bilayer of α-In2Se3-type Al2Te3 (fourfold side down) in AbBcA BcCaB stacking, sites labeled bottom to top, uppercase for anions and lowercase for cations | r²SCAN+rVV10 (remark: not checked against measurements; rough, as the gap is nearly or fully closed) | potential step ΔV (upper minus lower vacuum) -2534.8 mV | net electron gain of the top layer from the bottom layer -6.58 ×10¹² cm⁻²
AbC BcA-stacked ZrSSe/ZrSe2 heterobilayer with ZrSSe on top, ordered S-Zr-Se from the bottom, site letters run upward, cations lowercase and anions uppercase, layers constrained to equal in-plane lattice constants | optB86b-vdW (remark: not checked against measurements) | potential step ΔV (upper minus lower vacuum) -91.0 mV | rigid-layer shear (C) mode frequency 10.1 1/cm | rigid-layer breathing mode frequency 32.2 1/cm